Task: estimate the r2SCAN result for Mn1 Ni2 Pt4 Ta1 in I4/mmm.
Answer: largest local moment 4.11 μ_B, μ$_{0M}$ 0.00 T, magnitude of the spin polarisation P at the Fermi energy 0.00 % and energy of the lowest non-ferromagnetic order relative to the ferromagnetic state -37.6 meV per magnetic atom

Q: What does r2SCAN give for the (001) surface of WRh in Pmma (remark: on (001), next to Rh and W)?
A: The r2SCAN activation energy for H$_2$O dissociation from the gas phase is 0.07 eV, the E$_a$(H$_2$O* dissociation, r2SCAN) is 0.50 eV, the TS energy for H$_2$O bond scission calculated with the r2SCAN meta-GGA is 0.07 eV and the r²SCAN co-adsorption energy of adjacent H$_2$O fragments is -1.41 eV.

Task: estimate the r2SCAN+rVV10 result for Be8 Hg30 Pb1 Se40 Tc1 in P1 (remark: the magnetic order is undecided).
Answer: total magnetic moment per atom 0.06 μB per atom

Q: What does r2SCAN give for Al4 B4 Ba1 O14 Pb1 in P2$_1$/m?
A: The total magnetic moment per atom is 0.00 μB per atom.

Q: What does HSE06 give for Li4 O6 Te1 Zn1 in C2/c?
A: The cell volume per atom is 9.3 Å³/atom.

Task: estimate the HSE06 with spin-orbit coupling where it matters, averaged at 300 K, over all directions result for Ga1 H4 In1 P4 Zn1 in I$\bar{4}$.
Answer: HSE06 mean hole effective mass m$_h$* 0.84 mₑ

Q: What does r2SCAN give for Be2 Mn1 P2 in P$\bar{3}$m1?
A: The largest local moment is 4.26 μ_B, the μ$_{0M}$ is 0.00 T and the energy of the lowest non-ferromagnetic order relative to the ferromagnetic state is -56 meV per magnetic atom.

Q: What does HSE06 give for Gd2O(CO3)2 in P321 (remark: the magnetic order is undecided)?
A: The total magnetic moment per atom is 0.00 μB per atom.

Task: estimate the r2SCAN+rVV10 result for Al1 Cs3 Ga2 Te6 in C2/c.
Answer: formation energy per atom -0.91 eV/atom

Task: estimate the r2SCAN result for O11 Sb3 Tl3 in R$\bar{3}$.
Answer: density 8.61 g/cm³, E$_{compound}$ − E$_{competing}$ phases 114 meV atom⁻¹ and E$_{coh}$ 3.83 eV/atom

Q: What does r2SCAN give for ScNi3Cu2 in P63mc?
A: The bulk modulus B is 163 GPa.

Q: What does r2SCANh give for As6 Bi1 Cu23 Ga1 P1 S32 in Cm?
A: The density is 4.58 g/cm³.

Q: What does r2SCAN+D3 give for As1 Nb1 O4 in P2$_1$/c?
A: The bulk modulus B is 69 GPa.

Task: estimate the r2SCAN result for Ba2 Co3 Ir5 Sc8 in I4/mmm.
Answer: largest local moment 1.41 μ_B, μ$_{0M}$ 0.00 T, magnitude of the spin polarisation P at the Fermi energy 0.00 % and energy of the lowest non-ferromagnetic order relative to the ferromagnetic state -18 meV per magnetic atom

Task: estimate the r2SCAN result for Sc3Ti2Si3 in P63/mcm.
Answer: shear modulus G 85 GPa and modulus of elasticity 199 GPa

Task: estimate the r2SCAN+rVV10 result for wurtzite InSb.
Answer: bulk modulus B 46 GPa
When InSb (zincblende, F-43m) is measured, the bulk modulus is 47.4 GPa.

Task: estimate the the study of a molecule's splitting in DFT (r2SCAN, on a path from the gas that only a learned potential relaxed) result for a Bi10 O1 Pb1 Se8 Y1(001) slab in Cm (remark: on the Se side of (001)).
Answer: r2SCAN activation energy for H$_2$O dissociation from the gas phase 0.00 eV

Task: estimate the r2SCAN+rVV10 result for an Ag1 Cu1 Ge1 S4 Sr1(112) slab in I$\bar{4}$.
Answer: E$_{surf}$ 0.67 J/m²

Q: What does r2SCAN+rVV10 give for Si1 Th1 in Fm$\bar{3}$m?
A: The total magnetic moment per atom is 0.00 μB per atom.

Q: What does r2SCAN+U give for Nb3 Ni5 O12 in R3?
A: The density is 5.94 g/cm³ and the E$_{compound}$ − E$_{competing}$ phases is 101 meV atom⁻¹.

Q: What does r2SCAN give for Pt1 Te1 in R$\bar{3}$m?
A: The shear modulus G is 25 GPa and the modulus of elasticity is 65 GPa.

Q: What does HSE06 give for O2 Te1 in P2$_1$2$_1$2$_1$?
A: The computed band gap E$_g$ is 4.27 eV.
When O2 Te1 (amorphous) is measured, the optical gap is 3.44 eV.

Q: What does r2SCAN give for Ca4 Fe2 K1 O11 Sb1 Ti1 in P2$_1$?
A: The total magnetic moment per atom is 0.00 μB per atom.

Task: estimate the r2SCAN result for a Si2 Tc1 Y1(131) slab in Cmcm.
Answer: workfunction 4.27 eV

Task: estimate the r2SCAN result for ZnTeO4 in P2/c.
Answer: formation energy per atom -1.25 eV/atom

Task: estimate the r2SCAN result for ScHf2N in R3m.
Answer: cell volume per atom 16.9 Å³/atom

Q: What does HSE06 give for InAlS3 in P61?
A: The cell volume per atom is 24.0 Å³/atom.

Q: What does r2SCAN give for Ca16 Ir1 in Im$\bar{3}$m?
A: The formation energy per atom is -0.07 eV/atom.

Q: What does r2SCAN give for C6 Mg1 Ta3 Zr2 in C2/m (slab: large)?
A: The E$_{ads}$(H) from r2SCAN is -0.48 eV, the E$_{ads}$(S) from r2SCAN is -1.23 eV and the difference in adsorption energies (H minus S) at the r²SCAN level is 0.75 eV.

Q: What does r2SCAN+rVV10 give for Ga1 S4 Tl5 in Pmmn?
A: The cell volume per atom is 28.9 Å³/atom.

Q: What does r2SCAN give for Ga1 K1 O2 in I$\bar{4}$2d?
A: The VB1–VB2 splitting at the VBM is 0.21 eV.

Q: What does r2SCAN give for an Ac4 O12 Ti3(101) slab in I4/mmm?
A: The E$_{surf}$ is 1.19 J/m².